First-principles data

SrCa2N2(11-20) slab in P-3m1, no. 164, 9.8 Å thick layer by mBEEF (remark: doubtful: it includes the strain energy of another functional's geometry) => surface energy per unit area 1.1 J m⁻²
Mo3VTe8 in P-6m2, Se substituting for Te (site 3 of 4), 1 in 24 by CAM-B3LYP (remark: doubtful: the moment doesn't fit the electron count, so bands are partly filled on this k-mesh) => total spin moment per cell 4 μ_B, maximum atom-resolved spin moment 1.893 μ_B
Ti6CoS2(10-10) slab in P-62m, no. 189, 11.6 Å thick layer by DFT (PBEsol) => magnetic moment per atom 0.1 μB/atom
MgCdS2 in P-4m2, neutral S vacancy, 32-atom cell, from the pure elements by MACE-MPA-0 (machine-learned potential) => E_f 3.2 eV
Y4Zr4BiSb3 in Amm2, no. 38 by PET-OMat-S (machine-learned potential) => G_VRH 39.10 GPa, Young's modulus (Voigt–Reuss–Hill average) 100.5 GPa, frequency of the highest optical mode at Γ in the computed cell 211.1 cm^-1, mixing energy relative to YZrSb and YZrBi in the I4/mmm structure 1.273 meV/atom, Hill-averaged Poisson ratio 0.285, longitudinal sound velocity v_l (polycrystalline) 4.317 km s⁻¹
NiCu7 in P2/m, no. 10, neutral copper vacancy defect (Vac_Cu) (site 2 of 5), 32-atom host supercell by DFT (r2SCAN) => D(E) averaged from about 0.4 eV below to about 0.4 eV above E_F 0.437 states/eV per atom
GaAlSe3 in C2/m, no. 12, 2D form, thickness of 2 layers by GAM => EA 4.3 eV
TiNi2Al5(100) slab in I4/mmm, no. 139, 5.9 Å thick layer by hybrid DFT (HSE06) => D(E) averaged from about 0.2 eV below to about 0.2 eV above E_F 0.279 states/eV per atom
Sc2Te3 in R-3, (11-20) surface, 10.6 Å film by vdW-DF3-opt1 => EA 5.0 eV
6H-ZnS in P63mc by DFT (r2SCAN) => unit-cell parameter a 3.806 Å, length of lattice vector c 18.69 Å [experimental value: a = 3.82, c = 18.72 Å (6H)]
Bi2Te3-type indium(III) telluride, tin atom occupying an indium lattice site (Sn_In), sublattice concentration 1/14 by HSE06+D3(BJ) => D(E) averaged from about 0.4 eV below to about 0.4 eV above E_F 0.205 states/eV per atom
Ti3VIn2 in Amm2, no. 38 by DFT (PBEsol) => volume 17 Å3/atom